Simulation summary

the aqueous conversion of [In(NH3)4(H2O)2]³⁺ (octahedral, singlet) to [In(NH3)4(H2O)]³⁺ (trigonal bipyramidal, singlet) (balanced by liquid water) was studied in LC-ωPBE-D3(BJ)/SMD//B3LYP-D4 with no outer waters (remark: not checked against measurements), where its standard Gibbs free energy change at 25 °C equals 17.4 kJ mol⁻¹.

trisilylamine adsorbed on bare Ru(0001) (coverage 0.99 per nm², reacted: split into Si3NH6 (on Ru) and 3 × H (on Ru), 3 Si-H bonds opened) was studied in rev-vdW-DF2 (remark: the same calculation in r2SCAN+rVV10 missed its lab check), where its E_ads for reactive adsorption from the gas phase (negative if exothermic) equals -7.30 eV.

Within r²SCAN, the V_Zn defect in InGaZnO₄ (IGZO) in P2/m (cation-ordered structure, total magnetic moment 0 μB for q = 0 and 1 μB for q = -1, metastable configuration at q = 0) (remark: one charge is never the lowest (negative U); may be a broken-symmetry spin state; such energies were too low in their lab check) is found to have a vertical transition energy for radiative electron capture, initial charge state 0 of 1.39 eV and an optical ionization energy (vertical) for hole detrapping from charge 0 of 0.40 eV.

Within r2SCAN+rVV10, amorphous HfO2 with 6.7 OH per nm², after replacing 0.8 OH per nm² by Br (1.20 nm² cell) (remark: one patch of a glass that a learned potential made) is found to have a number of severed backbonds in the slab cell of 0.0.

Within r2SCAN+rVV10, a short-circuited Pd(001)/PbTiO₃(001)/Pd(001) capacitor with a tetragonal P4mm film (17 cation planes thick, ending in PbO, fcc Pd strained to fit the film, abrupt single-domain model) (remark: the same calculation in HSE06 missed its lab check) is found to have a Schottky barrier for electrons Φ_Bn (P away from the contact) of 1.46 eV, an electron barrier Φ_e at the interface with positive bound polarization charge of 0.67 eV, a hole injection barrier at the electrode from which the polarization points away of 0.56 eV and a Φ_p (P pointing toward the interface) of 1.34 eV.

Within rev-vdW-DF2//r2SCAN+rVV10, the etch step (*O)3Si(OH) + HF(g) + H2O(g) → (*O)3SiF + H2O(g) + H2O(g) (HF replacing OH, with H2O as the proton's relay) on a-SiO₂ surface, OH coverage 4.1 nm⁻² (Si site, starting Si-O bonds (Å): 1.60, 1.63, 1.64, 1.64, cell 1.45 nm²) (remark: not checked against measurements; one patch of a glass that a learned potential made; one site of one small amorphous model; the surface is metastable, as it has a lower form) is found to have a coadsorption energy of the two molecules before reaction (negative = bound) of -1.34 eV, a net reaction energy including product desorption, relative to the separated reactants of -0.32 eV, a final-state energy before desorption, relative to the separated reactants of -1.21 eV and a co-desorption energy of the two gaseous products of 0.89 eV.

Within DD-PBE0, an O vacancy in amorphous In-Ga-Zn oxide (In:Ga:Zn = 5:1:3) (168-atom sample no. 4, Fermi level at the conduction band minimum, against ½O2) (remark: a learned potential made the glass; not checked against measurements; corrected for the glass's own relaxation) is found to have an E_f + E_m (lowest formation energy, long-range migration barrier), q = +2 of 3.99 eV.

the aqueous reaction of water with the HfO₂ model cluster Hf(OH)₃-OHf(OH)₃ that breaks the Hf–O bond (hydrolytic cleavage in neat water with 3 additional explicit waters) was studied in ωB97M-V/SMD//B3LYP-D4 (remark: this method missed its lab check; the metal has fewer neighbors than in many solids, so may react far more easily than its film; the metal may hold too few waters; ωB97M-V's barriers on metals are below measured ones; forms with a further bridge, which can be much lower, were left out), where its ΔG‡ at 25 °C (maximum rise in G from the reactants or any prior minimum) equals 65.8 kJ mol⁻¹ and its common logarithm of the transition-state theory (TST) rate per bond per second in pure water at 25 °C equals 1.3.

The reaction Hf(NMe2)4 → C8H23HfN4* + H* (by C-H scission; Hf(NMe2)4 = tetrakis(dimethylamido)hafnium) at a full inhibitor layer of CF3COOH (bound by CF3COOH → C2O2F3* + ½ H2; 6.1 per nm²) on clean Cu(111) (1.48 nm² surface unit cell, gas-phase pressure of 10 Pa) was studied in transition-state theory on optB88-vdW//r2SCAN+rVV10 (remark: not checked against measurements; a higher saddle may lie on the way; a product has no bond to the surface, and might desorb; a surface atom is drawn up, over an unknown barrier; an unconfirmed saddle; the adsorbed precursor is ionized, so this holds only at about one per cell; the inhibitors move aside, over an unknown barrier; with estimated vibrations), where its log₁₀ of the net reaction rate per surface site (s⁻¹) at 150 °C, side reactions ignored equals -26.8, its log₁₀ of the net reaction rate per surface site (s⁻¹) at 250 °C, side reactions ignored equals -22.6 and its log₁₀ of the net reaction rate per surface site (s⁻¹) at 350 °C, side reactions ignored equals -19.8.

1,3-dimethylimidazol-2-ylidene adsorbed on bare β-Mo2N(001) (coverage 0.69 × 10¹⁴ cm⁻², molecular state) was studied in rev-vdW-DF2 (remark: the surface is metastable, as it has a lower form), where its shortest bond from adsorbate C to surface Mo equals 2.04 angstrom.

interstitial-type H defect near the interface of a monoclinic HfO₂(001) layer on non-crystalline SiO₂ (in monoclinic-phase HfO₂ at 2.3 Å from interface 2, the +1 state bonding to 1 O and the -1 state to 2 Hf) was studied in TASK (remark: one site in one model; a metastable level in HSE06; its depth differs with its charge; the same calculation in HSE06 missed its lab check), where its ε(0/-1) − E_VBM (monoclinic HfO₂) equals 1.55 eV.

Within transition-state theory on r2SCAN+rVV10, the reaction SiH2Cl2(g) → SiHCl2* + H* (dissociative adsorption) at the two atoms of one dimer (bare Si and bare Si) on clean Si(001)-2×1 with a single Sn atom at the nearest non-bonded equivalent surface site (surface cell area 2.36 nm²) (remark: this method missed its lab check on barriers) is found to have a log₁₀ of the rate of crossing the barrier from the gas, per free site, in s⁻¹, at p = 1 Torr and T = 400 °C of 2.4, a log₁₀ of the rate of crossing the barrier from the gas, per free site, in s⁻¹, at p = 1 Torr and T = 600 °C of 2.2, a log₁₀ of the rate of crossing the barrier from the gas, per free site, in s⁻¹, at p = 1 Torr and T = 800 °C of 2.1, a log₁₀ of the rate of crossing the barrier from the gas, per free site, in s⁻¹, at p = 1 Torr and T = 1000 °C of 2.1, a base-10 logarithm of the rate constant (s⁻¹) at 400 °C, with the adsorbed state as the initial state of 9.8 and a base-10 logarithm of the rate constant (s⁻¹) at 600 °C, with the adsorbed state as the initial state of 10.3.

Within transition-state theory on ωB97M-V//r2SCAN+rVV10, TiCl4 adsorbed on a full inhibitor layer of acetylacetone (enol) (bound by Hacac + NH2* → C5H7O2* + NH3; 3.4 per nm²), less one molecule per cell, on amorphous Si3N4 with 4.3 NH2 and 4.3 NH per nm² (1.16 nm² cell) (remark: not checked against measurements; one patch of a glass that a learned potential made; the slab has a lower form; with estimated vibrations) is found to have an Arrhenius parameter E_a of molecular desorption at 250 °C of 1.03 eV, a log10 of the molecular desorption rate constant in s⁻¹ at 150 °C of 6.0, a log10 of the molecular desorption rate constant in s⁻¹ at 250 °C of 8.4 and a log10 of the molecular desorption rate constant in s⁻¹ at 350 °C of 9.9.

A surface Al atom (bonded to 6 Al, and to Cl of the adsorbate; 0.3 Å above the adsorbate-free surface's top heavy atom) beside the adsorbed product of the step MoO2Cl2 → MoO2Cl* + Cl* on clean Al(111) (surface coverage 0.91 nm⁻²) was studied in RPBE ΔSCF on r2SCAN+rVV10 geometries (remark: its lab check passed, but had no case like this; not fully relaxed in its magnetic state; the product may have lower forms), where its binding energy of the Al 2p3/2 photoemission line (zero at the Fermi level, calibrated using one measured line) equals 73.09 eV and its aluminum 2p3/2 core-electron binding energy shift (ΔCEBE) from the same level in the substrate equals 0.44 eV.

the gas-phase reaction IrF3 + NH3 → IrF2(NH2) + HF was studied in PBE0-D3(BJ) (remark: not checked against measurements; a ground state's spin is unsure), where its reaction enthalpy at 298 K equals -77.1 kJ mol⁻¹ and its entropy of reaction at 298 K and 1 bar equals -28 J/(mol K).

Within scalar-relativistic ωB97M-V, an isolated Sr⁰–Tl⁰ atom pair (lowest electronic state found, head-on collision, vs. center-of-mass energy) (remark: not checked against measurements; lacks spin-orbit coupling, which matters here) is found to have a minimum approach distance at an energy of 1 eV of 2.591 angstrom, a minimum approach distance at an energy of 3 eV of 2.273 angstrom, a minimum approach distance at an energy of 10 eV of 1.914 angstrom, a minimum approach distance at an energy of 30 eV of 1.583 angstrom and a minimum approach distance at an energy of 100 eV of 1.247 angstrom.

Within r²SCAN, amorphous indium gallium oxide (2:1 In:Ga) with one O replaced by N (at an O site with original bond lengths of 1.86 and 1.94 Å (Ga–O) and 2.26 Å (In–O)) (remark: a learned potential made the glass; not checked against measurements, and a related check on crystals missed; a single hole may be bound too weakly; one site in one model) is found to have a (0/+1) donor level below the conduction band of 0.12 eV, a (−1/0) acceptor level below the conduction band of 0.60 eV, a (0/+1) donor level above the valence band of 1.25 eV and a (−1/0) acceptor level above the valence band of 0.78 eV.

Within HSE06 on r2SCAN+rVV10 geometries, zinc blende AlN with B on 16.7% of the cation sites (stress-free, one quasi-random Al40B8N48 cell) (remark: not checked against measurements) is found to have a valence band offset relative to the wurtzite phase (anion-aligned) of -0.80 eV and a conduction band edge position relative to the wurtzite conduction band edge, aligned at the anions of -1.05 eV.

gaseous BHCl (name: chlorohydridoboron) was studied in ωB97M-V without VV10//ωB97X-D3(BJ), where its permanent dipole moment (PDM) equals 0.50 D.

the gas-phase dissociative ionization e⁻ + LaO(OH) → LaO⁺ + OH + 2 e⁻ was studied in B2GP-PLYP-D3(BJ)//ωB97X-D3(BJ) (remark: not checked against measurements), where its thermodynamic energy threshold E_thr at 0 K equals 9.97 eV.

The ligand transfer O* + SO2Cl2 → O-SO2Cl* + Cl*, which hands Cl to a top Zr atom (originally bonded to 6 O) on clean monoclinic ZrO₂(1̄11) surface (surface unit cell of 1.33 nm²) was studied in HSE06-D3(BJ)//r2SCAN+rVV10 (remark: not checked against measurements), where its forward activation barrier starting from the adsorbed reactant equals 0.59 eV, its saddle-point energy relative to the separated reactants equals -0.41 eV, its activation energy of the reverse reaction equals 3.22 eV and its highest overall barrier between any state and a later state on the energy profile equals 0.59 eV.

Within r²SCAN, an O atom (bonded to 1 In, 2 Ga and 1 Zn; 2.51 Å from the defect) at an O vacancy holding one H (charge -1; as H on metal; the missing O was bonded to 1 Ga and 3 Zn; nearest metals Zn at 1.7 Å, Zn at 1.8 Å, Zn at 2.3 Å, Ga at 2.8 Å and In at 3.5 Å) in amorphous InGaZnO_x (In/Ga/Zn molar ratio 1/2/1) (remark: not checked against measurements; a learned potential made the glass; metals trap two of the electrons, and in HSE06 such forms are almost never as stable as charge +1; without the cell's charged background, about 0.2 eV higher per unit of positive charge; with the core hole its sign may differ) is found to have an initial-state O 1s binding energy relative to the average for oxygen in the defect-free film of 0.26 eV and a ΔE_B(O 1s, initial state) with respect to the same site in the defect-free cell of 0.65 eV.

The Gaᵢ defect in α-germanium (in the energetically most favorable arrangement on its migration route) was studied in HSE (remark: the same calculation in r2SCAN missed its lab check), where its isotropic elastic dipole in charge state +1 with the Fermi level at the VBM (positive for lattice expansion) equals 10.1 eV.

Within ωB97X-D3(BJ), gaseous GeBrI3⁻ (doublet, anion of: bromotriiodogermane) is found to have a r(Ge-Br) of 2.382 angstrom, a shortest Ge–I bond length (central atom to ligand) of 2.652 angstrom, a longest center-to-ligand Ge–I distance of 2.666 angstrom, a θ_Br-Ge-I of 103 °, a smallest angle subtended at germanium by two bonded iodine atoms of 114 ° and a maximum I-Ge-I angle of 116 °.

the gas-phase reaction AlMe2(OSiH3) → AlMe(OSiH3) + Me was studied in PBE0-D3(BJ) (remark: not checked against measurements), where its ΔH_diss(298 K) of the bond equals 333.2 kJ mol⁻¹ and its entropy of reaction at 298 K and 1 bar equals 130 J/(mol K).

the aqueous reaction of water with the SiGeSn model cluster SiH₂(OH)-SnH₃ that breaks the Si–Sn bond (in neat water with 3 additional explicit waters, direct route without adduct formation) was studied in ωB97M-V/SMD//B3LYP-D4 (remark: this method missed its lab check), where its Gibbs energy change ΔG for forming the prereaction complex from the separated reactants at 25 °C equals 17.0 kJ mol⁻¹, its ΔG_TS1 vs. isolated reactants (Si-O forms, Si-Sn breaks, H transfer, 25 °C) equals 56.0 kJ mol⁻¹, its Gibbs free energy change from the separated reactants to the bond-cleaved intermediate bearing a new group on the central atom at 25 °C equals 27.2 kJ mol⁻¹, its TS2 free energy referenced to the free reactants (H-transfer step, T = 25 °C) equals 33.1 kJ mol⁻¹ and its relative Gibbs energy of the post-reaction complex (25 °C, separated reactants as zero) equals -71.1 kJ mol⁻¹.

the aqueous conversion of [TiOCl(H2O)4]⁺ (distorted octahedral, singlet) to [TiOCl(H2O)3]⁺ (trigonal bipyramidal, singlet) (stoichiometry completed with H₂O(l)) was studied in r2SCAN-D4/SMD//B3LYP-D4 with no outer waters (remark: not checked against measurements), where its standard Gibbs free energy change at 25 °C equals 15.8 kJ mol⁻¹.

Within RPBE//rev-vdW-DF2, the reaction cyclo[CH(Si)CHCHCHCH]* → (Cp)* + Si* on Si-terminated NiSi2(111) is found to have an intrinsic activation energy of the surface step, from the adsorbed reactant of 0.70 eV.

The reaction BCl3(g) → BCl2* + Cl* (dissociative adsorption) at two neighbouring rebonded atoms at a step's foot (bare Si and bare Si) on Si(001)-(2×1):H surface with SB steps of the rebonded type, bare only at the reaction site (surface cell area 4.73 nm²) was studied in r2SCAN+rVV10, where its ZPE correction to the reaction energy, separated reactants → product equals 0.03 eV.

Within r2SCAN-D4//ωB97X-D3(BJ), Cl⁻ formation from gaseous AlClBr by electron-induced ion-pair dissociation, leaving AlBr⁺ (remark: not checked against measurements) is found to have a thermodynamic energy threshold E_thr at 0 K of 8.58 eV.

Within ωB97X-D3(BJ), the reactant complex of the gas-phase reaction CoCp(CO) + Si(NH2)4 → CoH(NHSi(NH2)3)Cp(CO) (triplet; second reactant: a molecular model of an amino group; surface modeled: silicon nitride) is found to have a distance between the H and N atoms whose bond is broken in the reaction of 1.01 angstrom, a bond order (Mayer) of the H–N bond broken on going from reactants to products of 0.92, a Co–H separation for the bond created by the reaction of 2.60 angstrom, a bond order (Mayer) of the Co–H bond formed on going from reactants to products of 0.03, a Co–N separation for the bond created by the reaction of 2.18 angstrom and a bond order (Mayer) of the Co–N bond formed on going from reactants to products of 0.34.

Within ωB97X-D3(BJ), gaseous AlH2(OSiH3) (name: dihydrido(siloxo)aluminium) is found to have an energy of zero-point vibrations of 1.175 eV and a largest harmonic wavenumber of 2248 cm-1.